crystal & space group & case & theory & result \\
\hline
ZrWNb$_{2}$N$_{4}$ & P3m1 & - & OFR2 & density of states within about 0.2 eV of the Fermi level 0.403 states/eV per atom \\
BaScSb & P4/nmm & - & SOGGA & density of states within about 0.2 eV of the Fermi level 1.458 states/eV per atom \\
LiO & P4$_{2}$/mmc & in the AgO lattice & DFT-r2SCAN & density of states within about 0.2 eV of the Fermi level 1.264 states/eV per atom; mean Fermi velocity 2.203 10⁵ m/s; Drude plasma energy (mean over directions) 4.215 eV; Drude plasma energy (in the basal plane) 2.905 eV; Drude plasma energy (along c) 6.035 eV; resistivity times mean free path, ρλ (mean over directions) 9.145 10⁻¹⁶ Ω m² \\
Ti$_{6}$Ga$_{2}$As & P-62m & - & DFT-r2SCAN & density of states within about 0.2 eV of the Fermi level 0.736 states/eV per atom \\
WTaC$_{2}$ & Pmm2 & - & r2SCAN+SOC & density of states within about 0.2 eV of the Fermi level 0.591 states/eV per atom; mean Fermi velocity 3.656 10⁵ m/s \\
Au$_{7}$Rh & Fm-3m & in the Ir$_{7}$Rh lattice & WC & density of states within about 0.2 eV of the Fermi level 0.446 states/eV per atom \\
CaIrRhO$_{6}$ & P312 & in the BaIrRhO$_{6}$ lattice & MS-PBEl & density of states within about 0.2 eV of the Fermi level 0.575 states/eV per atom; spin polarisation near the Fermi level 68.58 %; largest spin moment on one atom 0.862 μB \\
MgLa$_{2}$InN & P4/mmm & - & DFT-HSE06 & density of states within about 0.2 eV of the Fermi level 0.193 states/eV per atom; shear modulus (Hill average) 46.87 GPa; Young's modulus (Hill average) 115.5 GPa; elastic constant C11 146.1 GPa; elastic constant C12 28.84 GPa; elastic constant C13 53.64 GPa \\
HfNbCr$_{4}$ & F-43m & -1.5% equibiaxial strain in (110) & DFT-r2SCAN & density of states within about 0.2 eV of the Fermi level 0.560 states/eV per atom; energy relative to the unstrained cell 7.032 meV/atom; mean in-plane stress, positive in tension -5.379 GPa \\
Ta$_{2}$Nb$_{2}$CN & P3m1 & +1% equibiaxial strain in (0001) & r2SCAN+SOC & density of states within about 0.2 eV of the Fermi level 0.377 states/eV per atom; energy relative to the unstrained cell 3.835 meV/atom; mean in-plane stress, positive in tension 4.491 GPa \\
Hf$_{2}$PtPd & Cmmm & - & DFT-HSE06 & density of states within about 0.2 eV of the Fermi level 0.640 states/eV per atom; mean Fermi velocity 6.598 10⁵ m/s \\
orthorhombic Ag$_{3}$Sn & - & -1% equibiaxial strain in (001) & DFT-HSE06 & density of states within about 0.2 eV of the Fermi level 0.219 states/eV per atom; energy relative to the unstrained cell 1.400 meV/atom; mean in-plane stress, positive in tension -1.306 GPa \\
Ca2ScC3 & Immm & - & DFT-r2SCAN & density of states within about 0.2 eV of the Fermi level 0.316 states/eV per atom; Drude plasma energy (mean over directions) 3.134 eV; resistivity times mean free path, ρλ (mean over directions) 23.88 10⁻¹⁶ Ω m² \\
InGa$_{2}$BAs$_{4}$ & R3m & - & DFT (LDA) & density of states within about 0.2 eV of the Fermi level 0.036 states/eV per atom \\
CrFeCoPb & F-43m & on the lattice of CrFeCoGe & MGGAC & density of states within about 0.2 eV of the Fermi level 0.465 states/eV per atom; mean Fermi velocity 2.808 10⁵ m/s; spin polarisation near the Fermi level 68.72 %; largest spin moment on one atom 2.268 μB \\
La2HfN & Immm & - & v2-sregTM & density of states within about 0.2 eV of the Fermi level 0.852 states/eV per atom; mean Fermi velocity 3.082 10⁵ m/s \\
PdZnSb2 & P-3m1 & - & DFT-PBEsol & density of states within about 0.2 eV of the Fermi level 0.384 states/eV per atom; mean Fermi velocity 6.781 10⁵ m/s; shear modulus (Hill average) 29.23 GPa; Young's modulus (Hill average) 78.76 GPa; elastic constant C11 120.7 GPa; elastic constant C12 77.10 GPa \\
MgYPdAg & F-43m & - & sX-LDA & density of states within about 0.2 eV of the Fermi level 0.592 states/eV per atom; mean Fermi velocity 6.564 10⁵ m/s \\
Ta$_{5}$Mo$_{2}$ & R-3m & - & GAM & density of states within about 0.2 eV of the Fermi level 0.978 states/eV per atom \\
AlNb2Ru3 & P4/mmm & - & DFT-HSE06 & density of states within about 0.2 eV of the Fermi level 0.424 states/eV per atom \\
Na2CuSnCl6 & R3 & - & r2SCAN+SOC & density of states within about 0.2 eV of the Fermi level 0.203 states/eV per atom \\
RuPt4 & R-3m & - & HISS & density of states within about 0.2 eV of the Fermi level 0.842 states/eV per atom \\
WRu$_{2}$Zn & Fm-3m & - & revTPSS & density of states within about 0.2 eV of the Fermi level 0.153 states/eV per atom; mean Fermi velocity 4.948 10⁵ m/s \\
NbCo2 & Immm & - & AM05 & density of states within about 0.2 eV of the Fermi level 1.370 states/eV per atom; mean Fermi velocity 2.396 10⁵ m/s; spin polarisation near the Fermi level -40.24 %; largest spin moment on one atom 0.803 μB \\
Sc$_{3}$ZrSn$_{2}$ & P-4m2 & - & DFT-r2SCAN & density of states within about 0.2 eV of the Fermi level 0.758 states/eV per atom \\
TaMoCo$_{2}$ & Cmmm & - & vdW-DF2 & density of states within about 0.2 eV of the Fermi level 1.084 states/eV per atom; mean Fermi velocity 3.605 10⁵ m/s; Drude plasma energy (mean over directions) 5.836 eV; resistivity times mean free path, ρλ (mean over directions) 6.420 10⁻¹⁶ Ω m² \\
LaScRh & P4/nmm & - & DFT-HSE06 & density of states within about 0.2 eV of the Fermi level 1.000 states/eV per atom \\
Mn$_{2}$FeGa & P4/mmm & - & BEEF-vdW & density of states within about 0.2 eV of the Fermi level 0.784 states/eV per atom; mean Fermi velocity 2.200 10⁵ m/s; spin polarisation near the Fermi level 40.68 %; largest spin moment on one atom 2.579 μB \\
TiPt$_{2}$Al & Fm-3m & in the TiCu$_{2}$Al lattice & AM05 & density of states within about 0.2 eV of the Fermi level 0.804 states/eV per atom; mean Fermi velocity 4.154 10⁵ m/s \\
Ba$_{4}$PO & P2/m & - & DFT-r2SCAN & density of states within about 0.2 eV of the Fermi level 0.816 states/eV per atom; Drude plasma energy (mean over directions) 1.861 eV; resistivity times mean free path, ρλ (mean over directions) 41.32 10⁻¹⁶ Ω m² \\
Ta$_{2}$HfMoP$_{4}$ & Pmm2 & - & DFT-PBEsol & density of states within about 0.2 eV of the Fermi level 0.220 states/eV per atom; shear modulus (Hill average) 121.7 GPa; Young's modulus (Hill average) 303.5 GPa; Poisson's ratio (Hill average) 0.248; longitudinal speed of sound in a polycrystal 5.988 km/s; transverse speed of sound in a polycrystal 3.468 km/s \\
La$_{2}$IrTe & R-3m & - & r2SCAN+rVV10 & density of states within about 0.2 eV of the Fermi level 0.627 states/eV per atom; mean Fermi velocity 4.292 10⁵ m/s \\